First-principles data

## pristine Si$_{0.5}$Ge$_{0.5}$(100) with buckled dimers in a p(2×2) arrangement, C atom (in C8H13Pt; bonded to 3 H and Pt; C-Pt 2.01 Å) of reacted Pt(MeCp)Me3 (split into C8H13Pt (on Ge and Si) and CH3 (on Si)), coverage 0.82 per nm²
r²SCAN ΔSCF on r²SCAN+rVV10 geometries results
remark: not checked against measurements; one random arrangement of the alloy; other products may be lower
initial-state part of the C 1s shift (relative to C bonded to 3 H and Pt in gaseous Pt(MeCp)Me3): 2.08 eV

## GaN(10-10), with one NH2 on each top Ga and one H on each top N, C atom (in C3H9Si; bonded to 3 H and Si; one of 3 alike) of the adsorbed product of the step N-H* + SiMe3(NMe2) → N-SiMe3* + HNMe2, coverage 1.01 per nm²
r²SCAN ΔSCF on r²SCAN+rVV10 geometries results
remark: not checked against measurements; the product may have lower forms
initial-state part of the C 1s shift (relative to C bonded to 3 H and Si in gaseous SiMe3(NMe2)): -0.18 eV

## bare monoclinic ZrO2(001), C atom (in C5H7O2; bonded to O and 2 C; one of 2 alike) of reacted acetylacetone (enol) (split into C5H7O2 (on Zr) and H (on O)), coverage 0.93 per nm²
r²SCAN ΔSCF on r²SCAN+rVV10 geometries results
remark: not checked against measurements; the surface is metastable, as it has a lower form; other products may be lower
initial-state part of the C 1s shift (relative to C bonded to O and 2 C in gaseous Hacac, C-O 1.25 Å, C-C 1.43 to 1.50 Å): 1.56 eV

## Ru(0001), with a quarter layer of O in hcp hollows (2×2), C atom (bonded to 2 H and 2 C; one of 2 alike) of intact adsorbed BuOH, coverage 0.99 per nm²
r²SCAN ΔSCF on r²SCAN+rVV10 geometries results
remark: not checked against measurements
initial-state part of the C 1s shift (relative to C bonded to 2 H and 2 C in gaseous BuOH, a mean over 2 such atoms, after adding the adsorbate-free surface's work function): 0.87 eV

## bare TiN(100), C atom (in CH3O; bonded to 3 H and O) of the adsorbed product of the step MeOH → OMe* + H* (MeOH dissociates at a bond to H), coverage 0.86 per nm²
r²SCAN ΔSCF on r²SCAN+rVV10 geometries results
remark: not checked against measurements; the program warned about the relaxation's electronic state; the product may have lower forms
initial-state part of the C 1s shift (relative to C bonded to 3 H and O in gaseous MeOH, after adding the adsorbate-free surface's work function): -0.54 eV

## aminated monoclinic HfO$_2$(001) with 3.8 × 10¹⁴ cm⁻² bridging NH$_2$ and 3.8 × 10¹⁴ cm⁻² bridging OH, C atom (in C5HF6O2; bonded to O and 2 C; one of 2 alike) of reacted hexafluoroacetylacetone (enol) (split into C5HF6O2 (on Hf) and H (on O)), coverage 0.95 per nm²
r²SCAN ΔSCF on r²SCAN+rVV10 geometries results
remark: not checked against measurements; the surface is metastable, as it has a lower form; other products may be lower
initial-state part of the C 1s shift (relative to C bonded to O and 2 C in gaseous Hhfac, a mean over 2 such atoms): -1.18 eV

## bare (010) surface of NiSi (space group Pnma, b < a and b < c), C atom (bonded to 3 H and C; one of 3 alike) of intact adsorbed tBuOH, coverage 0.89 per nm²
r²SCAN ΔSCF on r²SCAN+rVV10 geometries results
remark: not checked against measurements; the thin slab distorts; the surface is metastable, as it has a lower form
initial-state part of the C 1s shift (relative to C bonded to 3 H and C in gaseous tBuOH, after adding the adsorbate-free surface's work function): 1.51 eV

## hydroxylated α-cristobalite SiO$_2$(101) (single silanols, 4.9 OH/nm²), C atom (in C6H18BiClSbSi2; bonded to 3 H and Si; one of 6 alike) of the adsorbed product of the step O-BiCl2* + Sb(SiMe3)3 → O-BiCl(Sb(SiMe3)2)* + SiMe3Cl (earlier: BiCl3 binds at O-H and loses Cl as HCl), coverage 0.61 per nm²
r²SCAN ΔSCF on r²SCAN+rVV10 geometries results
remark: not checked against measurements; the product may have lower forms
initial-state part of the C 1s shift (relative to C bonded to 3 H and Si in gaseous Sb(SiMe3)3): 0.42 eV

## bare β-Si3N4(0001), C atom (bonded to 4 F) of intact adsorbed CF4, coverage 0.67 per nm²
r²SCAN ΔSCF on r²SCAN+rVV10 geometries results
remark: not checked against measurements; the surface is metastable, as it has a lower form; at best metastable, as a reacted form is lower
initial-state part of the C 1s shift (relative to C bonded to 4 F in gaseous CF4): 1.69 eV

## hydroxylated wurtzite ZnO(0001), with 5.6 bridging OH per nm², C atom (in C5H7O2; bonded to O and 2 C; one of 2 alike) of reacted acetylacetone (enol) (split into C5H7O2 (on Zn) and H (on O)), coverage 0.92 per nm²
r²SCAN ΔSCF on r²SCAN+rVV10 geometries results
remark: not checked against measurements; the slab has an unscreened polarization field; other products may be lower
initial-state part of the C 1s shift (relative to C bonded to O and 2 C in gaseous Hacac, C-O 1.25 Å, C-C 1.43 to 1.50 Å): -0.82 eV

## Al(111) (clean surface), C atom (bonded to 3 H and N; one of 6 alike) of intact adsorbed ZrCp(NMe2)3, coverage 0.91 per nm²
r²SCAN ΔSCF on r²SCAN+rVV10 geometries results
remark: not checked against measurements; partly dissociated, with a bond stretched by over 18%
initial-state part of the C 1s shift (relative to C bonded to 3 H and N in gaseous ZrCp(NMe2)3, after adding the adsorbate-free surface's work function): 1.03 eV

## alpha-alumina (R-3c, No. 167), C$_{O}$-F$_{O}$ pair, charge -3, atom: C with 5 Al at 1.89 to 2.07 Å, part of the defect
r²SCAN ΔSCF results
remark: such values missed their lab check
initial-state part of the C 1s shift (relative to C on Al's site at charge +1): -12.39 eV

## pristine (001) facet of C54-type TiSi$_2$, C atom (bonded to 2 H, N and C; one of 4 alike) of intact adsorbed Hf(NEtMe)4, coverage 0.64 per nm²
r²SCAN ΔSCF on r²SCAN+rVV10 geometries results
remark: not checked against measurements; the thin slab distorts; the surface is metastable, as it has a lower form
initial-state part of the C 1s shift (relative to C bonded to 2 H, N and C in gaseous Hf(NEtMe)4, after adding the adsorbate-free surface's work function): 0.86 eV